Simulation summary

[DFT-r2SCAN] Bi2OSe2 (Cmc21): r2SCAN gap without the coupling = 1.34 eV
[DFT-r2SCAN] SnZn5La6 (Cmmm): colour CIELAB (L*) = 82, colour CIELAB (a*) = -3, colour CIELAB (b*) = 6, colour CIELAB (C*) = 6
[r²SCAN+U] SnIn2CoO6 (R3): electron mass (in the ab plane) = 0.23 m_e, electron mass (along c) = 0.25 m_e
[r²SCAN+rVV10] PdC10N2H10Cl6 (P-1): electron mass (at 17° from [1−1−1]) = 2.7 m_e, electron mass (at 10° from b) = 3.2 m_e, electron mass (at 14° from [101]) = 33 m_e
[DFT-r2SCAN] PtNiVNb (Pmmm): electrons per atom (filled shells, Pt 5d) = 8.8, band centre from the Fermi level (filled shells, Pt 5d) = -4.46 eV
[DFT-r2SCAN] AcYGeO5 (C2/c): mean electron effective mass = 0.40 m_e
[DFT-r2SCAN] ZnCdS2 (I-42d): shear modulus = 24.8 GPa, Young's modulus = 66.5 GPa, Poisson ratio = 0.34, density = 4.51 g/cm³, hydrostatic bulk modulus = 68.8 GPa, universal anisotropy index = 1.1
[DFT-r2SCAN] AgNbF6 (P42/mcm): elastic constant (C11) = 54.6 GPa, elastic constant (C12) = 38.0 GPa, elastic constant (C13) = 32.4 GPa, elastic constant (C33) = 52.0 GPa, elastic constant (C44) = 1.0 GPa, elastic constant (C66) = 8.2 GPa
[DFT-r2SCAN] ZrTi3Zn (P-1): mean Bader charge (Zr) = 0.64 e, mean Bader charge (Ti) = 0.18 e, mean Bader charge (Zn) = -1.17 e
[DFT-r2SCAN] Au2AgBaSi (P4/mmm): field gradient Vzz (Ba) = -1.91 ×10²¹ V/m², field gradient's asymmetry (Ba) = 0.00, quadrupole coupling size (Ba) = 10.9 MHz, highest NQR line (Ba) = 5.46 MHz, field gradient Vzz (Ag) = -17.4 ×10²¹ V/m², field gradient's asymmetry (Ag) = 0.00
[DFT-HSE06] AgRb3Te2 (R-3c): theoretical least direct gap = 2.84 eV, theoretical band gap with spin-orbit coupling = 2.59 eV, theoretical least direct gap with spin-orbit coupling = 2.64 eV
[DFT-HSE06] NbBiRa2O6 (R-3): theoretical least direct gap = 3.36 eV, theoretical band gap with spin-orbit coupling = 2.84 eV, theoretical least direct gap with spin-orbit coupling = 2.84 eV